{"formula": "Mn3HgS3Se", "sg": "Pm", "xc": "DFT (PBEsol)", "average distance from the Mn site to its 4 nearest neighbors [Å]": 2.429}